Computed values

formula	symmetry	case	theory	remark	result
monoclinic Fr$_2$CuAgS$_3$O	Cm, #8	-	DFT-PBEsol	doubtful	harmonic mean of the directional hole effective masses 2.024 m_0
hexagonal LaYCu$_2$O$_4$	P$\bar{6}$m2, #187	2/2 SL	DFT (r2SCAN)	-	effective mass of electrons 1.03 m_0
monoclinic Hg$_4$O$_2$TeS	Cm, #8	-	DFT (r2SCAN)	doubtful: two programs disagree under PBEsol	cell angle beta (conventional cell) 97.84 °; mean Te–neighbor distance (4 nearest neighbors) 2.931 Å
rhombohedral Sc$_3$InS$_6$	R3, #146	-	r2SCAN+rVV10+SOC	-	harmonic mean of the directional hole effective masses 0.522 m_0
tetragonal Mg$_2$CuGaSe$_4$	I$\bar{4}$2m, #121	-	DFT (r2SCAN)	without LO-TO splitting	top zone-centre optical mode 306 cm-1
Mg9InSn2	P4/mmm	on the lattice of Mg9InGa2	hybrid DFT (HSE06)	-	theoretical band-gap energy 0.00 eV
tetragonal Zn$_4$P$_2$IBr	I$\bar{4}$, #82	-	DFT (r2SCAN)	-	density ρ 4.474 g/cc; ⟨d$_{NN}$⟩ 2.413 Å; unit-cell parameter a 5.839 Å; c-axis lattice parameter 11.55 Å; average distance from the P site to its 4 nearest neighbors 2.281 Å
tetragonal LuCoSi	P4/nmm, #129	-	rev-vdW-DF2	-	theoretical band-gap energy 0.00 eV
triclinic NaSr$_2$InI$_2$Br$_4$	P1, #1	-	DFT-PBEsol	-	average volume per atom 38.0 A^3/atom
orthorhombic ZnSnO$_3$	Pnma, #62	-	MACE-MPA-0 (machine-learned potential)	-	E$_{form}$ -1.64 eV/atom
hexagonal CaAlAsO	P6$_3$mc, #186	-	r2SCAN+D3(BJ)-ATM	-	harmonic mean of the directional hole effective masses 0.350 m_0
tetragonal RuRhPt$_4$Al$_6$	I4/mmm, #139	-	DFT (r2SCAN)	-	average volume per atom 14.0 A^3/atom